Calculated properties

PuH₃ [P6₃/mmc, #194] by r2SCAN => largest on-site spin moment 4.136 μB
Hg2Cd3Se4Te [Imm2], +2% biaxial strain in the (100) plane, other dimensions held by HSE12 => calculated band gap Eg 0.79 eV
C₇H₄Cl₂O [P2₁, #4], +1.5% equibiaxial strain in (001) by HISS => calculated direct gap Eg,dir 4.266 eV
Cs₂AuAs [Cmcm, #63] by r2SCAN+D3(BJ) => directionally averaged hole effective mass (harmonic mean) 0.955 mₑ
ZrNi₄Sb [F4̄3m, #216], +2.4% equibiaxial strain in (001) by PET-OMat-S (machine-learned potential) => average volume per atom 14.1 Å³/atom
CuInSeS [P1, #1], ordered P1 structure with 58% unlike-atom pairs by LDA (remark: doubtful: it includes the strain energy of another functional's geometry) => ΔHf -0.48 eV atom⁻¹
Sc₃InN₄ [C2/c, #15] by rev-vdW-DF2 => CBM effective mass 0.41 mₑ
AgCu₂O₄ [Imma, #74] by PBEsol => average volume per atom 12.5 Å³/atom